Computed values

Q: What does rev-vdW-DF2 give for Al(CH3CH(CH2)CH3)2(EtCp)(a) → Al(CH3CH(CH2)CH3)(EtCp)(a) + CH3CH(CH2)CH3(a) on aluminum-terminated Ni2Al3(10-11) (remark: this method puts whole depositions too far uphill; an adsorbate's ring lies on the surface, and has nearly left its metal)?
A: The ΔE of reaction with adsorbates at infinite separation is -0.45 eV.

Task: estimate the rev-vdW-DF2 with HSE06 band edges result for Mo in an interstitial position in orthorhombic Sb₂Se₃ (No. 62) (μi = μi(pure element) for every species) (remark: a lower state may be missing; not checked against measurements).
Answer: formation energy with the Fermi level at midgap 1.22 eV and ground-state defect charge for EF − EV = Eg/2 3 e

Task: estimate the hybrid DFT (HSE06) result for an O vacancy near the interface of amorphous ZrO2 on amorphous SiO2 (4.0 Å into the amorphous ZrO2 from interface 2, at a site bonded to 3 Zr) (remark: one site in one model; a nearby site is lower; a lower state of another sort isn't counted; a lower structure may be missing; this method missed its lab check; includes rebonding).
Answer: vertical charge transition level above the VBM of amorphous ZrO₂ (charge +2 → +1) 4.18 eV, E_rel (q: +2 → +1, after the vertical transition) 1.19 eV, vertical charge transition level above the VBM of amorphous ZrO₂ (charge +1 → +2) 1.76 eV, E_rel (q: +1 → +2, after the vertical transition) 1.23 eV and total mass-weighted displacement, +2/+1 6.1 amu^½ Å

Q: What does r²SCAN+rVV10 give for a C atom (bonded to 2 H, C and Si) of intact adsorbed Si(nPr)(OMe)3 on Ru(0001) surface with a 1/4 ML p(2×2) oxygen adlayer in hcp hollow sites (θ = 0.57 nm⁻²)?
A: The bond length d(C-H) is 1.10 Å, the C-C bond distance is 1.54 Å, the bond length d(C-Si) is 1.85 Å and the z − z(top heavy atom of the adsorbate-free surface) is 2.9 Å.